{"compound": "amorphous GaZnO_x (Ga/Zn = 5/1)", "system": "O atom (bonded to 2 Ga and 1 Zn; 3.14 Å from the defect) at an O vacancy (charge +2; the missing O was bonded to 3 Ga; nearest metals Ga at 1.5 Å, Ga at 2.0 Å, Ga at 2.8 Å, Ga at 3.0 Å and Ga at 3.4 Å)", "method": "LAK on r2SCAN geometries", "remark": "such values missed their lab check; a learned potential made the glass", "quadrupole coupling C_Q of ¹⁷O [MHz]": 3.94}
{"compound": "amorphous oxide with a metal composition of In:Ga:Zn = 2:1:3", "system": "O atom (bonded to 2 Ga and 1 Zn; 3.93 Å from the defect) at interstitial H (charge -1; as H on metal; nearest metals Zn at 1.7 Å, Zn at 1.9 Å, Zn at 2.5 Å, Zn at 2.8 Å and Zn at 3.1 Å)", "method": "r²SCAN", "remark": "such values missed their lab check; a learned potential made the glass; usually not the lowest form at this charge; includes a lasting rearrangement of the glass", "quadrupole coupling C_Q of ¹⁷O [MHz]": 4.87, "field-gradient asymmetry η": 0.43}
{"compound": "amorphous In-Ga oxide (In:Ga = 1:2)", "system": "O atom (bonded to 2 In and 1 Ga; 2.75 Å from the defect) at an O vacancy holding one H (charge +1; as H on metal; the missing O was bonded to 1 In and 2 Ga; nearest metals Ga at 1.9 Å, In at 2.3 Å, Ga at 2.5 Å, Ga at 2.8 Å and Ga at 3.5 Å)", "method": "HSE06 on r2SCAN geometries", "remark": "such values missed their lab check; a learned potential made the glass; the sign means little, as η is near 1", "quadrupole coupling C_Q of ¹⁷O [MHz]": 4.59}
{"compound": "amorphous GaZnO_x (Ga/Zn = 2/1)", "system": "O atom (bonded to 2 Ga and 1 Zn at 1.84 to 1.90 Å), quenched sample no. 7, free of defects", "method": "LAK on r2SCAN geometries", "remark": "such values missed their lab check; a learned potential made the glass", "quadrupole coupling C_Q of ¹⁷O [MHz]": 4.96}